Q: What does r2SCAN give for cubic intermetallic Pt2MnAl (space group Fm-3m)?
A: The volumetric mass density is 13.37 g/cc, the formation energy with respect to competing phases is 75 meV/atom, the cohesive energy per atom is 5.41 eV atom⁻¹ and the total DOS at the Fermi energy is 0.33 per eV per atom.

Q: What does r2SCAN give for orthorhombic Zn2BF4As (space group P2_12_12_1)?
A: The volumetric mass density is 3.81 g/cc, the formation energy with respect to competing phases is -29 meV/atom and the cohesive energy per atom is 4.04 eV atom⁻¹.

Q: What does r2SCAN give for InPS4 (space group I-4)?
A: The volumetric mass density is 3.03 g/cc.
As measured, it has a density of 3.177 g/cm³ (tetragonal, calculated from X-ray cell).

Task: estimate the r2SCAN+D4 result for trigonal GaCu3Br2Cl4 (space group P31m).
Answer: volumetric mass density 3.88 g/cc and formation energy with respect to competing phases 62 meV/atom